Computed values

* MgTe (Pmmn), (010) surface, 14.0 Å film: DFT-PBEsol CBM depth below vacuum 3.41 eV
* KAsF6 (C2/m), (010) surface, 11.5 Å film: r2SCAN+D4+SOC CBM depth below vacuum 3.23 eV
* potassium germanium fluoride (110) surface (Fm-3m), d_slab = 8.7 Å: DFT-HSE06 CBM depth below vacuum 1.72 eV
* TlGeF2Br (P21/m), sheet, 1 layer: HISS+SOC (remark: doubtful: the cell may not be fully relaxed) CBM depth below vacuum 2.59 eV
* HfO8SiTi2 (100) surface (Cmm2), d_slab = 9.6 Å: r2SCAN+D3(BJ) CBM depth below vacuum 6.02 eV
* CsPSSe2 (110) surface (Immm), d_slab = 22.7 Å: DFT-PBEsol CBM depth below vacuum 3.56 eV
* ordered In0.5Ga0.5P (110) surface (Pmc21), d_slab = 10.3 Å: HSE12s CBM depth below vacuum 3.56 eV
* Ba4N2HBr (R-3m), (11-20) surface, 8.0 Å film: DFT-PBEsol CBM depth below vacuum 1.19 eV
* InGa2P2Sb (Imm2), (010) surface, 4.1 Å film: mTASK CBM depth below vacuum 2.97 eV
* Sc2S3 (Fddd), (001) surface, 21.8 Å film: MS0 CBM depth below vacuum 3.97 eV
* YScIn2N4 (yttrium scandium indium nitride) (I-4m2), (100) face, d_slab = 7.1 Å: DFT-r2SCAN CBM depth below vacuum 2.93 eV
* NaBeP (sodium beryllium phosphide) (P4/nmm), (101) face, d_slab = 13.0 Å: PBEsol+D3(BJ) CBM depth below vacuum 3.80 eV
* Hf4Se8Te2Zr (Cm), free-standing 2D crystal, 2-layer slab: r2SCAN+D3(BJ)-ATM CBM depth below vacuum 5.01 eV
* potassium tetrachloridoferrate(III) (P21/c), (001) face, d_slab = 4.9 Å: DFT (LDA) CBM depth below vacuum 5.70 eV
* BeCu2Br4 (beryllium copper bromide) (I-42m), (100) face, d_slab = 14.0 Å: DFT-HSE06 CBM depth below vacuum 3.06 eV
* Sb2Te5, neutral Te vacancy (3-fold site) in a sheet, 35-atom cell: DFT (LDA) CBM depth below vacuum 4.32 eV
* lanthanum orthovanadate (001) surface (I41/a), d_slab = 8.9 Å: DFT-PBEsol CBM depth below vacuum 3.92 eV
* BaScAuTe3 (barium scandium gold telluride) (P21/m), (110) face, d_slab = 11.5 Å: DFT-HSE06 CBM depth below vacuum 3.06 eV
* zinc telluride (R-3m), free-standing 2D crystal, 2-layer slab: HISS CBM depth below vacuum 3.68 eV [measured: ZnTe (cubic, F-43m): electron affinity = 3.53 eV (298 K)]
* RbVCl6 (rubidium vanadium chloride) (C2/m), (010) face, d_slab = 13.8 Å: DFT-r2SCAN CBM depth below vacuum 6.43 eV
* ordered Mg0.75Zn0.25O (100) surface (Imm2), d_slab = 8.7 Å: mBEEF CBM depth below vacuum 2.57 eV
* Br2K2ORb2 (100) surface (I4/mmm), d_slab = 10.3 Å: DFT-PBEsol CBM depth below vacuum 1.61 eV
* ordered AlAs0.25Sb0.75 (11-20) surface (P3m1), d_slab = 8.5 Å: DFT-HSE06 CBM depth below vacuum 3.63 eV
* Pb2SSe3Sn2 (110) surface (P4mm), d_slab = 6.0 Å: DFT (LDA) CBM depth below vacuum 3.46 eV
* SrThBr6 (strontium thorium bromide) (Pmma), free-standing 2D crystal, 1-layer-thick film: r2SCAN+D3(BJ) CBM depth below vacuum 4.09 eV
* HgBiAs (P3m1), (11-20) surface, 8.2 Å film: DFT-HSE06 (remark: doubtful: this k-mesh is coarse for a metal) CBM depth below vacuum 3.54 eV
* ordered In0.5Al0.5Cl3, Se_Cl in a sheet, site fraction 1/24: DFT-PBEsol (remark: doubtful) CBM depth below vacuum 6.36 eV
* ordered Mg0.5Zn0.5S (010) surface (Pnma), d_slab = 3.7 Å: DFT-PBEsol (remark: doubtful: the cells may differ in a second way, such as a distortion that only some of them made, so their differences needn't come from the stated change) CBM depth below vacuum 3.23 eV
* La3ScO6 (lanthanum scandium oxide) (Amm2), (010) face, d_slab = 9.3 Å: HSE12s+SOC CBM depth below vacuum 1.64 eV
* AsCaClZn (R-3m), free-standing 2D crystal, 1-layer-thick film: HSEsol CBM depth below vacuum 3.54 eV
* AlAsInSb (110) surface (Pmn21), d_slab = 3.7 Å: optB86b-vdW CBM depth below vacuum 3.76 eV
* anti-K2NiF4-type Br2K4O (100) surface, d_slab = 12.8 Å: DFT-HSE06 CBM depth below vacuum 1.35 eV